Computed values

Compound  Space group  System  Method  Remark  ΔE_f [eV per atom]  measured
ordered CdS0.4Te0.6  Imm2  -  HSE06  -  -0.64  -
Mg2GeSiO6  Cc  -  revTPSS  doubtful: it includes the strain energy of another functional's geometry  -2.53  -
K2HSBr  P2_1/m  -  r2SCAN+D4  -  -1.41  -
Al3CuRu2  P4/mmm  -  r2SCAN+SOC  doubtful: it includes the strain energy of another functional's geometry  -0.64  -
Pd3K2Se4  Fmmm  -  HSE06  doubtful: it includes the strain energy of another functional's geometry  -0.88  -
GaY3Se4S2  P1  -  MACE-MPA-0 (machine-learned potential)  -  -1.62  -
W2BC2  Imm2  -  vdW-DF2  doubtful: it includes the strain energy of another functional's geometry  0.60  -
Rh3LiNa2S6  R-3  -  r2SCAN+rVV10  doubtful: it includes the strain energy of another functional's geometry  -0.99  -
Cr8N  P4_2/mnm  -  HSE06  doubtful: it includes the strain energy of another functional's geometry  0.88  -
SnHf2Se6  C2/m  2D sheet, 1L  rVV10  -  -0.83  -
Zn2K2Rb2SiGe  Amm2  -  SevenNet-0+D3(BJ) (machine-learned potential)  -  -0.06  -
NbTiSi4  C2/m  -  rVV10  doubtful: it includes the strain energy of another functional's geometry  -0.35  -
PtNi2IrSc2  C2/m  -  GGA-PBEsol  -  -0.76  -
Zr2HfS6  P-31m  2D sheet, 1L  LDA  doubtful: it includes the strain energy of another functional's geometry  -1.65  -
Ag9Cu  P4/m  -  HSE06  doubtful: it includes the strain energy of another functional's geometry  0.03  -
InBi4Te7  P-3m1  -  rVV10  -  -0.23  -
SnCu4  P4/nbm  -  rMS-RPBEl  doubtful: it includes the strain energy of another functional's geometry  0.11  -
ordered FeGe0.5Si0.5  P4/mmm  -  LDA  doubtful: it includes the strain energy of another functional's geometry  -0.26  -
Cu10Hg4AlGa  Cmmm  -  GGA-PBEsol  -  0.00  -
GaCuOS  P2_1/c  -  GGA-PBEsol  -  -0.97  -
Ti8C4NO3  R-3m  -  HSE06  -  -1.79  -
RhBaB  P4/nmm  -  GGA-PBEsol  -  -0.41  -
BiCuSe2  Pnma  -  r2SCAN+SOC  doubtful: it includes the strain energy of another functional's geometry  -0.26  BiCuSe2 (phase not stated): formation enthalpy -105.9 kJ/mol, or -0.2744 eV/atom (298 K, EMF)
CoPTe  Pbca  -  SOGGA  -  -0.45  -